First-principles data

1. TaSn<sub>2</sub>SSe<sub>5</sub> in Cm, neutral Li<sub>i</sub>, 27-atom cell, from the pure elements: SevenNet-0 (machine-learned potential) (remark: doubtful: it includes the strain energy of another functional's geometry) E<sub>f</sub> -1.51 eV
2. LiN<sub>3</sub> in R-3m, (11-20) slab, 9.7 Å film: sX-LDA E<sub>vac</sub> − E<sub>CBM</sub> 2.37 eV
3. In<sub>3</sub>AlN<sub>2</sub>P<sub>2</sub> in Cm: PET-OMAD-S (machine-learned potential) average volume per atom 18.9 Å3/atom
4. Pb<sub>2</sub>Cd<sub>2</sub>S<sub>3</sub>Te in Pm, neutral V<sub>Cd</sub> (next to 3 S and 1 Te), 32-atom cell, from the pure elements: vdW-DF2 (remark: doubtful: it includes the strain energy of another functional's geometry) E<sub>f</sub> 1.88 eV
5. Ba<sub>2</sub>MgAu<sub>6</sub>Si in R-3m, (11-20) slab, 13.5 Å film: HISS (remark: doubtful: it includes the strain energy of another functional's geometry) surface energy σ 0.65 J/m²
6. Ca<sub>6</sub>Sn<sub>2</sub>NF in I4/mmm, Ge<sub>Sn</sub>, 1 in 6: PBEsol substitution energy E<sub>sub</sub> 0.52 eV
7. In5Te2SeS2 in C2/m: BEEF-vdW near-Fermi-level density of states (DOS, window half-width ≈ 0.4 eV) 0.411 states/eV per atom
8. Ba<sub>2</sub>SbSnP in P2<sub>1</sub>/m, (010) slab, 4.6 Å film: PET-OMat-S (machine-learned potential) surface energy σ 0.36 J/m²
9. MgGeSbAs in I2<sub>1</sub>2<sub>1</sub>2<sub>1</sub>: r2SCAN E<sub>f</sub> -0.22 eV per atom
10. Zn<sub>7</sub>Ga<sub>3</sub> in P-1: PBEsol near-Fermi-level density of states (DOS, window half-width ≈ 0.4 eV) 0.275 states/eV per atom
11. B<sub>4</sub>AlP<sub>3</sub>As<sub>2</sub> in Imm2: r2SCAN computed band gap 0.85 eV
12. Au4AgCu2Sn5 in P3m1, neutral Sn vacancy (site 4 of 5), 36-atom cell: r2SCAN (remark: doubtful) near-Fermi-level density of states (DOS, window half-width ≈ 0.4 eV) 0.358 states/eV per atom
13. CsLiCdTe<sub>2</sub> in I-4m2, (100) slab, 9.2 Å film: PBEsol surface energy σ 0.35 J/m²
14. Mg<sub>2</sub>Ni<sub>3</sub>Si in R-3m, neutral N<sub>i</sub>, 24-atom cell, from the pure elements: r2SCAN E<sub>f</sub> 1.11 eV
15. GaAl<sub>4</sub>N<sub>2</sub>As<sub>3</sub> in R3m, (11-20) slab, 3.7 Å film: PBEsol (remark: doubtful: the cells may differ in a second way, such as a distortion that only some of them made, so their differences needn't come from the stated change) E<sub>vac</sub> − E<sub>CBM</sub> 3.71 eV
16. Ta4GaTe4Se4 in F-43m, Pb substituting for Ga, 1 in 4: PBEsol near-Fermi-level density of states (DOS, window half-width ≈ 0.4 eV) 0.606 states/eV per atom
17. LaCu<sub>2</sub>Au in Cmcm: r2SCAN theoretical density 9.499 g/cm^3, average distance from each atom to its closest neighbor 2.725 Å, lattice parameter a 6.411 Å, unit-cell edge length b 11.55 Å, cell length c 4.371 Å, average nearest-neighbor distance around Au (CN = 12) 3.054 Å
18. In4SnTe5 in I4/mmm, (110) surface, 12.4 Å film: mBEEF computed band gap 0.00 eV
19. SnGe<sub>2</sub>SiS<sub>8</sub> in P2: HSE06 average volume per atom 25.3 Å3/atom
20. rock-salt ZnO in Fm-3m, Se<sub>O</sub>, 1 in 27: r2SCAN lattice parameter a 4.315 Å, average distance from the dopant site to its 6 nearest neighbors 2.363 Å, relative change in volume per atom 3.368 %
21. VMo<sub>3</sub> in Fm-3m, Nb<sub>V</sub>, 1 in 8: SevenNet-0 (machine-learned potential) substitution energy E<sub>sub</sub> 0.25 eV
22. TaCo8 in I4/mmm, neutral Co vacancy (next to 11 Co and 1 Ta), 27-atom cell: PBEsol near-Fermi-level density of states (DOS, window half-width ≈ 0.4 eV) 1.200 states/eV per atom, spin polarization near the Fermi level -54.51 %, cell spin magnetic moment 28.91 Bohr magnetons, largest single-site spin moment (m<sub>max</sub>) 1.493 Bohr magnetons
23. Y<sub>5</sub>NiAu<sub>4</sub> in P4/mmm, (110) slab, 7.5 Å film: HSE06 near-Fermi-level density of states (DOS, window half-width ≈ 0.2 eV) 0.675 states/eV per atom
24. Ca<sub>2</sub>PtO<sub>4</sub> in Pbam, (100) slab, 14.3 Å film: r2SCAN computed band gap 0.77 eV